Calculated properties

Calculations on Y₄AsTe₃ [No. 65] with r²SCAN yield an electronic density of states near the Fermi level (within about 0.2 eV) of 0.411 states/eV per atom, a Voigt–Reuss–Hill shear modulus of 36.85 GPa, an isotropic Young's modulus in the Voigt–Reuss–Hill (VRH) scheme of 93.28 GPa, a ν_VRH of 0.266, a polycrystalline longitudinal sound velocity of 4.399 km s⁻¹ and a transverse sound velocity vt of the polycrystalline aggregate of 2.485 km s⁻¹.

Calculations on Zr₂AuCu [No. 123] with OFR2 yield an electronic density of states near the Fermi level (within about 0.2 eV) of 1.153 states/eV per atom and a mean Fermi speed of 2.655 10⁵ m/s.

Calculations on Zr₂CoNi [No. 11] ((001)-plane biaxial strain: +1%, cell clamped out of plane) with r²SCAN yield an electronic density of states near the Fermi level (within about 0.2 eV) of 0.833 states/eV per atom, a strain energy per atom of 3.344 meV atom⁻¹ and a direction-averaged in-plane stress σip (positive for tension) of 3.182 GPa.

Calculations on Ru5Ni [P-6m2] (+3.6% uniaxial strain along [1-100], other dimensions held) with PBEsol yield an electronic density of states near the Fermi level (within about 0.2 eV) of 0.997 states/eV per atom, a strain energy per atom of 27.13 meV atom⁻¹ and an applied uniaxial stress (σ > 0 for tension) of 17.85 GPa.

With r²SCAN+rVV10, we obtain for ordered PtSe₁.₅Te₀.₅ [No. 156] ([11̄00] axis strained uniaxially by +1%) an electronic density of states near the Fermi level (within about 0.2 eV) of 0.266 states/eV per atom.

With LDA, we obtain for Co₃Si [No. 194] ([0001] axis strained uniaxially by +2.4%) an electronic density of states near the Fermi level (within about 0.2 eV) of 1.117 states/eV per atom, a strain energy per atom of 8.026 meV atom⁻¹ and an applied uniaxial stress (σ > 0 for tension) of 10.23 GPa.

With HSE06, we obtain for CuNb₂S₅O [No. 1] (under uniaxial strain of +4.5% in the [010] direction, other dimensions fixed) an electronic density of states near the Fermi level (within about 0.2 eV) of 0.198 states/eV per atom, a strain energy per atom of 10.69 meV atom⁻¹ and an applied uniaxial stress (σ > 0 for tension) of 3.500 GPa.

Calculations on NbIrSi₂ [No. 26] with optPBE-vdW yield an electronic density of states near the Fermi level (within about 0.2 eV) of 0.355 states/eV per atom.

With PBEsol, we obtain for ZrTaAlC [P-3m1] an electronic density of states near the Fermi level (within about 0.2 eV) of 0.331 states/eV per atom, a Voigt–Reuss–Hill shear modulus of 112.3 GPa, an isotropic Young's modulus in the Voigt–Reuss–Hill (VRH) scheme of 273.4 GPa, a structural energy difference relative to the P63mc form of 38.29 meV atom⁻¹, a ν_VRH of 0.218 and a polycrystalline longitudinal sound velocity of 6.104 km s⁻¹.

Calculations on HfZr₂MoN₄ [No. 139] with HSE06 yield an electronic density of states near the Fermi level (within about 0.2 eV) of 0.417 states/eV per atom.

Calculations on WFeIrRh [I-4m2] with HSE06 yield an electronic density of states near the Fermi level (within about 0.2 eV) of 0.405 states/eV per atom, an electron spin polarization in an energy window around EF of -27.34 % and a largest on-site spin moment of 3.357 μB.

Calculations on MgScZr [P3m1] with PBEsol+SOC yield an electronic density of states near the Fermi level (within about 0.2 eV) of 1.147 states/eV per atom.

Calculations on LaZn₃ [No. 194] (in the LaAl₃ lattice) with mBEEF yield an electronic density of states near the Fermi level (within about 0.2 eV) of 0.824 states/eV per atom.

With HSE06, we obtain for ZrRhAg2 [I4/mmm] an electronic density of states near the Fermi level (within about 0.2 eV) of 0.214 states/eV per atom and a mean Fermi speed of 7.602 10⁵ m/s.

Calculations on NbWV₄ [No. 216] (in the MnWV₄ lattice) with HSE06 yield an electronic density of states near the Fermi level (within about 0.2 eV) of 0.203 states/eV per atom.

With WC+SOC, we obtain for Zn₂ScSn [No. 123] an electronic density of states near the Fermi level (within about 0.2 eV) of 0.299 states/eV per atom and a mean Fermi speed of 8.105 10⁵ m/s.

Calculations on Pd₂Cd₅Au [No. 65] with r²SCAN yield an electronic density of states near the Fermi level (within about 0.2 eV) of 0.312 states/eV per atom.

Calculations on Be₂PbS₃ [No. 164] with PBEsol yield an electronic density of states near the Fermi level (within about 0.2 eV) of 0.125 states/eV per atom, a Voigt–Reuss–Hill shear modulus of 39.65 GPa, an isotropic Young's modulus in the Voigt–Reuss–Hill (VRH) scheme of 103.7 GPa, an elastic stiffness constant C11 of 131.1 GPa, an elastic stiffness constant C12 of 67.32 GPa and an elastic stiffness constant C13 of 55.28 GPa.

With LDA, we obtain for ZrCuGe₂ [No. 129] an electronic density of states near the Fermi level (within about 0.2 eV) of 0.414 states/eV per atom.

With PBEsol, we obtain for MoRu₂Ni₂ [No. 107] (strained +4.5% in shear between [001] and [110]) an electronic density of states near the Fermi level (within about 0.2 eV) of 1.182 states/eV per atom, a strain energy per atom of 14.51 meV atom⁻¹ and a shearing stress of 8.187 GPa.

With r²SCAN+SOC, we obtain for Lu₂CrAuC [No. 123] (pressurized to 4 GPa) an electronic density of states near the Fermi level (within about 0.2 eV) of 0.354 states/eV per atom and a maximum absolute local orbital moment of 0.043 μB.

Calculations on Sr2Ni2OSe2F2 [I4/mmm] (at 12 GPa) with PBEsol yield an electronic density of states near the Fermi level (within about 0.2 eV) of 0.471 states/eV per atom.

With HSEsol, we obtain for Mg3Pt2PdGa3 [P-62m] (remark: doubtful) an electronic density of states near the Fermi level (within about 0.2 eV) of 0.241 states/eV per atom.

Calculations on FeRuRhGe [F-43m] with r²SCAN yield an electronic density of states near the Fermi level (within about 0.2 eV) of 0.530 states/eV per atom, a mean Fermi speed of 2.727 10⁵ m/s, an electron spin polarization in an energy window around EF of -45.31 % and a largest on-site spin moment of 3.295 μB.